Computed values

TASK run on O vacancy near the HfO₂/In-terminated InP(001) interface, 2.1 Å into the amorphous HfO2 from interface 1, the upper cation-terminated (001) face of InP against HfO2, at a site bonded to 3 Hf (remark: one site in one model; one charge is only metastable; includes a wider rearrangement of the stack; not converged with the cell's size; a lower structure may be missing; the same calculation in HSE06 missed its lab check) finished: thermodynamic charge-state transition energy (+2/+1) from the valence band top of InP = 4.19 eV
HSE06 run on ZrSiO4 (space group I41/amd), F on O's site, net spin 1 μB at charge 0 and 0 μB at charge -1, in a metastable form at charge 0 (remark: one charge is never the lowest (negative U)) finished: charge-state transition level (0/1-) referenced to the VBM = 4.64 eV, charge-state transition level (0/1-) under the CBM = 1.82 eV
DD-r2SCAN run on 2H-WS2 (space group P63/mmc), interstitial H, net spin 0 μB at charge +1 and 1 μB at charge 0, in a metastable form at charge +1 (remark: one vibration describes it poorly; from an extrapolated curve; such barriers missed their lab check, and real ones can be far lower) finished: classical electron-capture energy barrier from the crossing of the configuration-coordinate curves, initial charge +1 = 0.01 eV, Marcus-theory energy barrier to electron capture, initial charge +1 = 0.00 eV, Eb (Marcus), hole capture, q = 0 = 0.02 eV
r2SCAN+rVV10//rev-vdW-DF2 run on step in which adsorbed RuCl₄ and adsorbed AlH₂ react to give adsorbed AlH₂Cl and adsorbed RuCl₃ on Al/Ru-terminated RuAl(110) (remark: the same calculation in rev-vdW-DF2 missed its lab check; the slab's lower magnetic state isn't used; further bonds break past the saddle) finished: barrier height from the separately adsorbed reactants = 0.81 eV